We ran r2SCAN on SrCu₂O₄ in I4₁/a and found that its volume is 12.1 Å³ per atom.
We ran r2SCAN on CdBe₄S₂Se₃ in Imm2 and found that its calculated E_g (direct) is 2.756 eV.
When Ni4CoCu3O8 in R-3m (on the lattice of Pd4CoCu3O8) is calculated with PBEsol, the mean NN distance is 1.875 Å and the average of the 2 shortest interatomic distances from the Ni site is 1.831 Å.
We ran r2SCAN on Pd₅Ga in Pmmn and found that its ρ_calc is 11.32 g/cm³, its mean NN distance is 2.717 Å, its a-axis length is 3.882 Å, its unit-cell edge length b is 8.251 Å, its unit-cell parameter c is 5.511 Å and its average of the 12 shortest interatomic distances from the Ga site is 2.740 Å.
We ran PBEsol on CoIr₃ in Pm3̄m (-1.2% biaxial strain in the (001) plane) and found that its volume is 13.0 Å³ per atom.
We ran PBEsol on Ni₃Au₂AgSb₂ in Amm2 and found that its volume is 16.2 Å³ per atom.
When hexagonal zinc telluride in P6₃mc (-2.4% biaxial strain in the (10-10) plane, other dimensions held) is calculated with CHGNet 0.3.0 (machine-learned potential), the E_strain is 11.08 meV per atom and the average in-plane normal stress (+ tensile, − compressive) is -2.437 GPa.
When AgInSn in C2/m (-2% uniaxial strain along [001]) is calculated with HSE06 (remark: doubtful: it relaxed to a cell whose proportions differ from the given one's by over 8%), the volume is 24.8 Å³ per atom.
We ran PET-MAD-S 1.6 (machine-learned potential) on Ag12Sn3Au in Fmm2 and found that its isotropic shear modulus μ (Hill approximation) is 23.12 GPa, its polycrystalline Young's modulus (Hill) is 63.32 GPa, its VRH Poisson's ratio is 0.369, its speed of sound (longitudinal, polycrystalline) is 3.281 km/s, its polycrystalline transverse sound velocity is 1.493 km/s and its Debye temperature Θ_D from the average sound velocity is 189.5 K.
We ran SevenNet-l3i5 (machine-learned potential) on ScPt₆Zn in P4/mmm and found that its volume is 15.7 Å³ per atom.
When zinc orthosilicate-V (+3% biaxial strain in the (001) plane) is calculated with HSE06, the calculated E_g (direct) is 4.279 eV, the E_strain is 13.15 meV per atom and the average in-plane normal stress (+ tensile, − compressive) is 6.629 GPa. Experimentally, unstrained Zn2SiO4 (willemite, R-3) has a band gap of 5.4 eV.
When CrPt4 in P-1 (-3.6% biaxial strain in the (100) plane) is calculated with PBEsol, the volume is 14.0 Å³ per atom.
We ran r2SCAN on TiIrGa₅ in P4/mmm and found that its ρ_calc is 8.641 g/cm³, its mean NN distance is 2.591 Å, its a-axis length is 4.164 Å, its unit-cell parameter c is 6.524 Å and its average of the 14 shortest interatomic distances from the Ti site is 2.902 Å.
When UCo4Sn in F-43m (+1.5% uniaxial strain along [111], other dimensions held) is calculated with PBEsol, the calculated band-gap energy is 0.00 eV.
When Zr₃NiGe₂Si₂ in Pmm2 (at 20 GPa) is calculated with r2SCAN, the DOS within ~0.2 eV of E_F is 0.341 states/eV per atom.
When Ba4Al in I4/m is calculated with r2SCAN, the volume is 52.6 Å³ per atom.